DFT results

Task: estimate the PBEsol ΔSCF on r2SCAN+rVV10 geometries result for an O atom (in C7H19HfN2O; bonded to C and Hf; accepting an H bond from O) of the adsorbed product of the step O-Hf(NEtMe)3* + MeOH → O-Hf(NEtMe)2(OMe)* + HNEtMe (earlier: Hf(NEtMe)4 binds at O-H and loses NEtMe as HNEtMe) on α-cristobalite SiO2(101) with 4.9 single silanols per nm² (coverage 0.61 per nm²) (remark: its lab check passed, but had no case like this; the product may have lower forms).
Answer: O 1s XPS binding energy referred to the vacuum level of the surface before adsorption and calibrated to a single measured peak 536.89 eV and ΔBE(O 1s) vs. the substrate peak -1.05 eV

Q: What does r2SCAN ΔSCF on r2SCAN+rVV10 geometries give for an O atom (in C2H7OSi; bonded to H and Si; accepting an H bond from O, donating an H bond to O) of the adsorbed product of the step O-SiMe2(NMe2)* + H2O → O-SiMe2(OH)* + HNMe2 (earlier: SiMe2(NMe2)2 binds at O-H and loses NMe2 as HNMe2) on hydroxylated α-Al2O3(0001) (15.3 bridging OH/nm²) (0.73 nm⁻² coverage) (remark: its lab check passed, but had no case like this; the product may have lower forms)?
A: The O 1s XPS binding energy referred to the vacuum level of the surface before adsorption and calibrated to a single measured peak is 536.11 eV, the ΔBE(O 1s) vs. the substrate peak is 1.87 eV, the O 1s XPS shift due to initial-state effects, measured from the substrate's own peak is 1.02 eV and the O 1s final-state shift vs. the substrate line is 0.85 eV.

Q: What does PBEsol ΔSCF on r2SCAN+rVV10 geometries give for an O atom (bonded to H and C, and to Hf of the surface; donating an H bond to O) of intact adsorbed EtOH on pristine monoclinic HfO2(-111) (0.76 nm⁻² coverage) (remark: its lab check passed, but had no case like this)?
A: The O 1s XPS binding energy referred to the vacuum level of the surface before adsorption and calibrated to a single measured peak is 537.81 eV and the ΔBE(O 1s) vs. the substrate peak is 2.15 eV.

Task: estimate the r2SCAN ΔSCF on HSE06 geometries result for the mean line of the regular O atoms inside the amorphous SiO2 on the channel's upper face in a stack of HfO2/SiO2 on Si(110) (remark: one small model of the interface).
Answer: Si-VBM-referenced O 1s binding energy Eb with single-line calibration to experiment 532.19 eV

Q: What does PBEsol ΔSCF on r2SCAN+rVV10 geometries give for a surface O atom (bonded to 2 Ga, and to Si of the adsorbate; 0.2 Å below the adsorbate-free surface's top heavy atom) beside intact adsorbed Si(OEt)4 on bare amorphous InGaZnO4 (coverage 0.86 per nm²) (remark: its lab check passed, but had no case like this; one small patch, and a learned potential made the glass; at best metastable, as a reacted form is lower)?
A: The O 1s XPS binding energy referred to the vacuum level of the surface before adsorption and calibrated to a single measured peak is 537.05 eV and the ΔBE(O 1s) vs. the substrate peak is 0.96 eV.